Computed values

Ta4N5 (space group I4/m, #87), fluorine trapped by the nitrogen vacancy, the lowest of the inequivalent N sites by RPBE on rescaled r²SCAN geometries (remark: not checked against measurements; includes the vacancy's move to another kind of site) -> log₁₀(N_vac/N_host) for a trapped F fraction of 0.5 at T = 100 °C -43.1, log₁₀(N_vac/N_host) for a trapped F fraction of 0.5 at T = 400 °C -23.8, log₁₀(N_vac/N_host) for a trapped F fraction of 0.5 at T = 800 °C -14.9
Os (space group P63/mmc), F trapped at a vacancy by RPBE on rescaled r²SCAN geometries (remark: not checked against measurements) -> log₁₀(N_vac/N_host) for a trapped F fraction of 0.5 at T = 100 °C -71.7, log₁₀(N_vac/N_host) for a trapped F fraction of 0.5 at T = 400 °C -40.1, log₁₀(N_vac/N_host) for a trapped F fraction of 0.5 at T = 800 °C -25.4